| Crystal | Space group | System | Functional | m_e* [mₑ] |
|---|---|---|---|---|
| Ga3AlO6 | Cm | - | DFT (LDA) | 0.27 |
| RbCdF3 | Pm-3m | -0.75% biaxial strain in the (110) plane | RPBE | 0.45 |
| InI3 | - | atomically thin sheet | DFT-PBEsol | 1.08 |
| wurtzite AlN | #186 | (10-10) plane strained biaxially by +1% | PW91 | 0.29 |